compound  space group  system  theory  surface energy σ [J/m^2]
ilmenite CdSnO3  R-3  (0001) facet, 20.0 Å thick film  PBEsol  0.58